compound, space group, theory, remark, B_0 [GPa]
Ta₂TiGe₂, "P4/mbm, No. 127", PET-OMAD-S (machine-learned potential), -, 172
Cu5SnGe, P4/mmm, PET-OMat-S (machine-learned potential), -, 105
NiIrMnV, "Pmmm, No. 47", DFT (r2SCAN), doubtful, 195
YInS2, R-3m, DFT (r2SCAN), -, 47